Computed values

Task: estimate the r2SCAN meta-GGA result for δ-NbNi3.
Answer: Im ε_inter at ħω = 3 eV 28 and Im ε_inter at ħω = 5 eV 10

Task: estimate the r2SCAN+rVV10 result for CoTeSe (P3m1).
Answer: Im ε_inter at ħω = 0.5 eV 27, Im ε_inter at ħω = 0.75 eV 25, Im ε_inter at ħω = 1 eV 33, Im ε_inter at ħω = 1.25 eV 21, Im ε_inter at ħω = 1.5 eV 15 and Im ε_inter at ħω = 2 eV 20

Task: estimate the r2SCAN meta-GGA result for V2Ru5As (Pbam).
Answer: Im ε_inter at ħω = 3 eV 33 and Im ε_inter at ħω = 5 eV 11

Task: estimate the r2SCAN meta-GGA result for HfZn3 (R-3m).
Answer: Im ε_inter at ħω = 3 eV 12 and Im ε_inter at ħω = 5 eV 11

Q: What does r2SCAN meta-GGA give for Cu3ZnGa (Cmcm)?
A: The Im ε_inter at ħω = 0.5 eV is 57, the Im ε_inter at ħω = 0.75 eV is 31, the Im ε_inter at ħω = 1 eV is 23, the Im ε_inter at ħω = 1.25 eV is 14, the Im ε_inter at ħω = 1.5 eV is 10 and the Im ε_inter at ħω = 2 eV is 6.3.

Q: What does r2SCAN meta-GGA give for NbFeRu2 (Fm-3m)?
A: The Im ε_inter at ħω = 3 eV is 33 and the Im ε_inter at ħω = 5 eV is 12.

Q: What does r2SCAN meta-GGA give for Y5Ru3 (I4/mcm)?
A: The Im ε_inter at ħω = 0.5 eV is 72, the Im ε_inter at ħω = 0.75 eV is 50, the Im ε_inter at ħω = 1 eV is 37, the Im ε_inter at ħω = 1.25 eV is 32, the Im ε_inter at ħω = 1.5 eV is 30 and the Im ε_inter at ħω = 2 eV is 23.

Q: What does r2SCAN meta-GGA give for Sc2MgTiC (P4/mmm)?
A: The Im ε_inter at ħω = 3 eV is 12 and the Im ε_inter at ħω = 5 eV is 7.7.

Q: What does r2SCAN meta-GGA give for Hf3TiC2Sb2 (P3m1)?
A: The Im ε_inter at ħω = 3 eV is 11 and the Im ε_inter at ħω = 5 eV is 12.

Task: estimate the r2SCAN meta-GGA result for LaHfNi2Si2 (P-3m1).
Answer: Im ε_inter at ħω = 3 eV 13 and Im ε_inter at ħω = 5 eV 9.3

Task: estimate the r2SCAN meta-GGA result for Ca5YPd6 (Cmmm).
Answer: Im ε_inter at ħω = 3 eV 5.7 and Im ε_inter at ħω = 5 eV 4.4

Task: estimate the r2SCAN meta-GGA result for MgCo3Si7 (R-3c).
Answer: Im ε_inter at ħω = 0.5 eV 20, Im ε_inter at ħω = 0.75 eV 10, Im ε_inter at ħω = 1 eV 13, Im ε_inter at ħω = 1.25 eV 23, Im ε_inter at ħω = 1.5 eV 22 and Im ε_inter at ħω = 2 eV 21

Task: estimate the r2SCAN meta-GGA result for LaPd6B (R-3m).
Answer: Im ε_inter at ħω = 3 eV 15 and Im ε_inter at ħω = 5 eV 8.1

Q: What does r2SCAN meta-GGA give for Sc3Ru2RhGa3 (P-62m)?
A: The Im ε_inter at ħω = 3 eV is 15 and the Im ε_inter at ħω = 5 eV is 11.

Task: estimate the r2SCAN+rVV10 result for Y6Bi3Sb2Te (C2/m).
Answer: Im ε_inter at ħω = 0.5 eV 0.58, Im ε_inter at ħω = 0.75 eV 0.70, Im ε_inter at ħω = 1 eV 3.2, Im ε_inter at ħω = 1.25 eV 7.4, Im ε_inter at ħω = 1.5 eV 8.7 and Im ε_inter at ħω = 2 eV 11

Q: What does r2SCAN meta-GGA give for Ca2Pd3AgSb4 (P-4m2)?
A: The Im ε_inter at ħω = 0.5 eV is 86, the Im ε_inter at ħω = 0.75 eV is 44, the Im ε_inter at ħω = 1 eV is 34, the Im ε_inter at ħω = 1.25 eV is 23, the Im ε_inter at ħω = 1.5 eV is 13 and the Im ε_inter at ħω = 2 eV is 6.1.